compound & case & functional & remark & result \\
\hline
Zn on Hf's site near the interface of amorphous HfO2 on amorphous In3GaZn2O8 & 0.1 Å into the amorphous In3GaZn2O8 from interface 1, at a site bonded to 6 O & HISS & one site in one model; involves a charge at which the stack's own anions bond to each other; the same calculation in HSE06 missed its lab check & (0/-2) charge transition level above the VBM of amorphous In3GaZn2O8 1.91 eV \\
interstitial oxygen near the interface between amorphous Al2O3 and the underlying amorphous In3GaZn2O8 & 6.2 Å into amorphous In3GaZn2O8 from interface 2, bonded to 1 In + 2 O at charge +2 and to 2 In + 1 Zn at charge -2 & HSE06 & one site in one model; a metastable level; not converged with the cell's size; this method missed its lab check & (+2/+1) charge transition level above the VBM of amorphous In3GaZn2O8 1.10 eV; energy from the +2/+1 transition level up to the amorphous In3GaZn2O8 CBM 1.16 eV; (+2/+1) charge transition level above the VBM of amorphous Al2O3 1.57 eV; energy from the +2/+1 transition level up to the amorphous Al2O3 CBM 3.87 eV \\